DFT results

1. H_i in a-In-Ga-Zn-O (In:Ga:Zn = 2:1:1), site average: HISS (remark: a learned potential made the glass; not checked against measurements; some of its traps are shallow in r2SCAN, and may ionise in a larger cell) E_CBM - E(1+/1-) -0.50 eV, trap depth below E_C of the (+1/-1) level, after any downhill migration hop in each charge state -0.51 eV
2. bare W(110), reaction AlCl3 → AlCl2* + Cl* at a full inhibitor layer of aniline (bound by aniline → C6H6N* + ½ H2; 2.0 per nm²), less one molecule per cell,, 1.48 nm² cell: rev-vdW-DF2//r2SCAN+rVV10 (remark: not checked against measurements) transition-state energy relative to the separated reactants -2.81 eV, barrier height measured from the adsorbed state 0.00 eV, adsorbed-product state energy with respect to the isolated reactants -3.07 eV
3. O2 on the (10-15) surface of ruthenium precovered with 5.9 C2H5 species per nm², slab cell with a surface area of 1.35 nm²: RPBE//rev-vdW-DF2 (remark: the same calculation in rev-vdW-DF2 missed its lab check on clean surfaces; it may split as it lands; the layer has a lower arrangement that the search missed; the search may have missed a lower arrangement of the layer) ΔE_ads (negative for stable adsorption) -0.96 eV
4. isolated neutral Hf–Pb atom pair, lowest-energy state found, classical scattering from the repulsive branch, as a function of c.m. collision energy: scalar-relativistic ωB97M-V (remark: not checked against measurements) transport cross section at 100 eV 5.97 Å², transport cross section at 300 eV 3.87 Å², transport cross section at 1000 eV 2.26 Å², transport cross section at 3000 eV 1.32 Å²
5. methylated amorphous SiO2 (a model of SiOCH), with 2.8 Si-CH3 and 1.4 OH per nm², tetrakis(dimethylamido)zirconium adsorbed, 1.45 nm² cell: r2SCAN+rVV10 (remark: not checked against measurements; one patch of a glass that a learned potential made; the slab may have a lower form) molecular adsorption energy (negative if bound) -1.27 eV
6. RhAl (space group Pm-3m), free-standing 0.77 nm thick (111) film, 9 atomic layers, both faces Al-terminated: r²SCAN relaxed interlayer spacing d_1,2 (layers numbered from the top) 0.822 Å, relaxed interlayer spacing d_2,3 (layers numbered from the top) 0.661 Å, relaxed interlayer spacing d_3,4 (layers numbered from the top) 1.041 Å
7. underdense amorphous InGaZnO4 of density 5.24 g/cm³, Ga atom (neighbours O at 1.81, 1.82, 1.90 and 1.90 Å; nearest metal Ga at 2.98 Å), undefected host, quenched structure no. 5: HSE06 ΔSCF on r2SCAN geometries (remark: not checked against measurements; a learned potential made the glass) gallium 2p core-level binding energy minus its mean value in the film without defects 0.02 eV
8. a-In–Ga–Zn–O with cation ratio In:Ga:Zn = 10:1:1, O atom (bonded to 4 In at 2.17 to 2.36 Å), undefected host, quenched structure no. 4: r²SCAN (remark: such values missed their lab check; a learned potential made the glass) ¹⁷O quadrupole coupling constant (C_Q) 2.44 MHz, electric-field-gradient (EFG) asymmetry η 0.68
9. isolated neutral Co–Pb atom pair, most stable electronic state found, plus sign indicates excess positive charge on the Pb side: scalar-relativistic r2SCAN electric dipole moment at an internuclear distance of 0.8 Å -0.58 D, electric dipole moment at an internuclear distance of 0.9 Å 0.63 D, electric dipole moment at an internuclear distance of 1 Å 0.84 D, electric dipole moment at an internuclear distance of 1.1 Å -0.15 D, electric dipole moment at an internuclear distance of 1.2 Å -0.56 D, electric dipole moment at an internuclear distance of 1.3 Å -0.26 D
10. otherwise H-covered Si(001)-2×1, reaction BCl3(g) → BCl2* + Cl* (dissociative adsorption) at the two atoms of one dimer (bare Si and bare Si), 2.36 nm² cell: HSE06-D3(BJ)//r2SCAN+rVV10 with a ωB97M-V cluster correction (remark: not checked against measurements) reaction energy with the separated reactants as the zero of energy, to the product -2.59 eV
11. amorphous phase of Si4O5N2, one He atom, deepest energy well in a single cell, centered 2.86 Å from the closest atom of the undisturbed matrix, with a closest contact of 2.87 Å between He and O: rev-vdW-DF2 on r2SCAN+rVV10 geometries (remark: not checked against measurements; a learned potential made the glass) gas insertion energy E_ins (w.r.t. the free gas, negative for binding) -0.05 eV
12. Al3V (space group I4/mmm, no. 139), (103) slab, outer planes as cut: V/Al/Al/Al at depths of 0.0/0.6/1.1/1.7 Å, axes: 3.8 × 3.8 × 8.3 Å: rev-vdW-DF2 (remark: not checked against measurements) surface energy σ (at mid-range chemical potentials) 2.69 J/m², surface energy σ (Al-poor limit) 2.53 J/m², surface energy σ (Al-rich limit) 2.85 J/m²